First-principles data

Within r²SCAN+rVV10, a shorted ferroelectric capacitor with P4mm KNbO3(001) meeting the terminal Ru plane of RuAl(001) at both interfaces (16-cation-plane film, NbO2-terminated at the bottom and KO-terminated at the top, RuAl (CsCl type) strained to the film in-plane lattice, sharp interfaces, single domain) (remark: not checked against measurements; the electrode is strained by up to 5.8%) is found to have a Eup − E_down per unit area of 0.08 J m-2.
Within spin-polarized r²SCAN+rVV10 on geometries relaxed without spin, a shorted capacitor of polar (Pca21) Hf0.5Zr0.5O2 (001) on Ti-ended TiN(111) and under RuAl(110) (8 cation planes thick, ordered alloy, rock-salt TiN and CsCl-type RuAl strained to fit the film, abrupt single-domain model, polarization counted from cubic fluorite) (remark: not checked against measurements) is found to have a Eup − E_down per unit area of -0.84 J m-2.